Computed values

## otherwise clean Si(001)-2×1, band of the Si-Cl stretch of Cl bonded to Si (mixed with the motion of the slab's own bonds; one mode per cell) at the reacting site before the step Cl* + H* → HCl(g) (at neighbouring atoms of two dimers in one row (Si-Cl and Sn-H)), 2.4 nm² cell
GGA-PBEsol results
remark: not checked against measurements; rough, from few k-points
infrared intensity (per cell, summed over both in-plane directions): 19 km/mol

## α-cristobalite SiO2(101) with 4.9 single silanols per nm², band of the bend of CH bonded to two C (mixed with the skeletal bend at C bonded to two C and Si; the 6th highest in wavenumber of 7 such; one mode per cell) at the reacting site after the step O-H* + SiPh(OMe)3 → O-SiPh(OMe)2* + MeOH, 1.6 nm² cell
rev-vdW-DF2 results
remark: not checked against measurements; the product may have lower forms
infrared intensity (per cell, field normal to the surface): 1.6 km/mol

## β-Si3N4(0001) with 6.0 NH2 and 6.0 NH per nm², band of the C-H stretch of CH bonded to two C and Hf (5 modes per cell) at the reacting site after the step N-H* + HfCp(NMe2)3 → N-Hf(C5H5)(NMe2)2* + HNMe2, 1.5 nm² cell
GGA-PBEsol results
remark: not checked against measurements; the product may have lower forms
infrared intensity (per cell, field normal to the surface): 2.1 km/mol